DFT results

amorphous Si<sub>3</sub>N<sub>4</sub> surface with 4.3 F/nm² and 4.3 NH/nm², etch step (*N)SiF3 + H2O(g) → *NH + SiF3(OH)(g) (H2O breaking the last Si-N back bond; once the site has reacted with 2 HF), initial d(Si-F) = 1.57, 1.57, 1.58 Å and d(Si-N) = 1.68 Å at the reacting Si, 1.68 Å bond broken, cell area 1.16 nm² by rev-vdW-DF2//r2SCAN+rVV10 (remark: not checked against measurements; one patch of a glass that a learned potential made; one site of one small amorphous model; the reference surface relaxed to a lower form; the surface is metastable, as it has a lower form) → adsorption energy before reaction (negative if bound) -0.64 eV, reaction energy (from the separated reactants to the separated products, at the best site found) -0.06 eV
w-Al<sub>0.75</sub>Sc<sub>0.25</sub>N:La with La at 16.7% of cation sites, stress-free, one Al<sub>28</sub>Sc<sub>12</sub>La<sub>8</sub>N<sub>48</sub> SQS, most favourable unconstrained ferroelectric reversal path identified in a cell of 48 f.u. by r2SCAN+rVV10 (remark: not checked against measurements; the path passes a structure below both polar states) → switching barrier 23.9 meV per formula unit
pair of neutral Ne and Tl atoms in vacuum, pair energy minus the sum of the isolated-atom energies, lowest state found by scalar-relativistic CCSD(T) (remark: not checked against measurements; lacks spin-orbit coupling, which matters here) → interaction energy (0.9 Å apart) 163.7 eV, interaction energy (1 Å apart) 106.4 eV, interaction energy (1.1 Å apart) 69.77 eV, interaction energy (1.2 Å apart) 44.98 eV, interaction energy (1.3 Å apart) 29.12 eV, interaction energy (1.4 Å apart) 19.01 eV
polar orthorhombic (Pca21) Hf0.5Zr0.5O2 with Cd on 3.12% of the cation sites and compensating vacancies on 1.56% of the O sites, stress-free, one quasi-random Zr16Hf15CdO63 cell, uniform polarization reversal with the polar and spacer layers swapping roles by r2SCAN+rVV10 (remark: not checked against measurements) → energy of the reversed state relative to the start, with the dopants left in place 14.7 meV per formula unit, spontaneous polarization (half the charge switched along c) 50.6 μC/cm²